Within r2SCAN meta-GGA, the (1 1 0) face of CoRu₃V₄ (space group No. 123) (10.5 Å film) (remark: doubtful) is found to have a net magnetic moment μ of 0.2 Bohr magnetons per atom.

The (1 1 0) face of ZnAg₃Y₄ (space group No. 123) (7.5 Å film) was studied in DFT (PBEsol), where its electron work function equals 3.4 eV.

Within DFT (PBEsol), Oᵢ⁰ in Cu₃Ni₂Pt (space group No. 8) (36-atom cell) is found to have a maximum host-atom displacement of 0.270 Å.

Bi_Pb (site 1 of 4) in Pb₇S₆Te (space group No. 166) (4.76% Bi) was studied in r2SCAN meta-GGA (remark: doubtful), where its c-axis length equals 73.41 Å.

V_Sc⁰ in In₅PdSc (space group No. 123) (28-atom cell) was studied in vdW-DF3-opt1, where its DOS within ~0.4 eV of EF equals 0.378 states/eV per atom.

Within DFT (PBEsol), AgInSiSe4 (space group I-4) is found to have a modulus of rigidity (Hill average) of 19.18 GPa, a Young's modulus E in the Hill approximation of 48.67 GPa, a C11 of 52.09 GPa and a C12 of 27.54 GPa.

A neutral Se vacancy in a sheet of SiSbSe3 (30-atom cell) was studied in r2SCAN meta-GGA (remark: doubtful), where its valence band maximum below the vacuum level equals 5.4 eV.

The (112̄0) face of CdCaPH (space group No. 186) (10.5 Å film) was studied in DFT-LDA (remark: doubtful: it includes the strain energy of another functional's geometry), where its surface energy σ equals 0.8 J/m2.

Within DFT (PBEsol), v_Pt⁰ (next to 6 Cu and 6 Pt) in Cu₂Pt₃ (space group No. 83) (30-atom cell) is found to have a DOS within ~0.4 eV of EF of 0.931 states/eV per atom.

AlNi₂TaGe₂ (space group No. 107) was studied in r2SCAN meta-GGA, where its DOS within ~0.4 eV of EF equals 0.377 states/eV per atom.

Within HSE06 hybrid DFT, v_N⁰ in Zr₄ScN (space group No. 2) (36-atom cell) is found to have a DOS within ~0.4 eV of EF of 0.666 states/eV per atom.

Within r2SCAN meta-GGA, the (1 0 1) face of Sn₃Y₅ (space group No. 140) (10.8 Å film) is found to have an electron work function of 3.4 eV.

Within DFT (PBEsol), Pd5Ag (space group Cmmm) is found to have a DOS within ~0.2 eV of EF of 1.475 states/eV per atom.

Within optB86b-vdW, Au_Ir in A15 IrV₃ (space group No. 223) (1 in 8) (remark: doubtful: it includes the strain energy of another functional's geometry) is found to have a substitution energy E_sub of 1.7 eV.

A neutral Ag vacancy in PtAu4Ag (space group Cmmm) (36-atom cell) was studied in DFT (PBEsol), where its DOS within ~0.4 eV of EF equals 0.337 states/eV per atom.

Within r2SCAN+rVV10, Se_Te (site 1 of 3) in ordered W₀.₇₅Mo₀.₂₅S₁.₂₅Te₀.₇₅ (space group No. 156) (1 in 9) is found to have a substitution energy E_sub of -0.9 eV.

Ge_In⁰ (site 1 of 3) in ordered BaIn₂Ge₀.₅Sn₁.₅ (space group No. 115) (30-atom cell) was studied in DFT (PBEsol), where its DOS within ~0.4 eV of EF equals 0.390 states/eV per atom.

The (110) surface of TaNbW2 (space group Fm-3m) (9.1 Å film) was studied in MS1, where its electron work function equals 4.7 eV.

The (0 0 1) face of SnCd₄S₅ (space group No. 139) (13.6 Å film) was studied in HSE06 hybrid DFT (remark: doubtful), where its electron work function equals 3.8 eV.

Within DFT (PBEsol), BaAgHgGa3 (space group P63/mmc) is found to have a K0 of 58 GPa.

Within DFT (PBEsol), Al₂GaB₂N₅ (space group No. 44) is found to have a speed of sound (shear waves, polycrystal) of 6.218 km s⁻¹ and a Debye temperature (elastic) of 1001 K.

P_O in scheelite-type yttrium vanadate (1 in 16) was studied in DFT (PBEsol), where its total magnetic moment per cell equals 1 Bohr magnetons and its highest spin moment of any atom equals 0.312 Bohr magnetons.

Zn₃Ni₂Ba (space group No. 63) was studied in DFT (PBEsol), where its ΔEf equals -0.2 eV/atom.

Within r2SCAN+rVV10, Ag_Co (next to 8 Fe and 4 Pt) in Ni₃Pt₄Co₃Fe₆ (space group No. 65) (1 in 6) (remark: doubtful: it includes the strain energy of another functional's geometry) is found to have a substitution energy E_sub of 0.8 eV.